phonons alone in PBEsol, at 300 K run on H8Nb3Sc in No. 221 finished: electron mean free path λ (300 K) = 4.6 nm
phonons alone in PBEsol, at 300 K run on LaMg2P2 in No. 164 finished: electron mean free path λ (300 K) = 6.6 nm
phonons alone in PBEsol, at 300 K run on B2Rh2Sr in No. 139 finished: electron mean free path λ (300 K) = 20.9 nm
phonons alone in r2SCAN, at 300 K run on LiPt in No. 187 finished: electron mean free path λ (300 K) = 25.8 nm